According to rev-vdW-DF2//r²SCAN+rVV10, the reaction O-H* + Pd(acac)2 → O-Pd(acac)* + Hacac (first ligand exchange) on α-cristobalite SiO2(101) with 4.9 single silanols per nm² (1.63 nm² cell) (remark: r2SCAN+rVV10 missed its lab check on barriers) has an intrinsic activation energy (adsorbed state to transition state) of 1.12 eV, a transition state energy ETS referenced to the non-interacting reactants of -0.24 eV and a backward activation energy from the adsorbed product complex of 0.40 eV.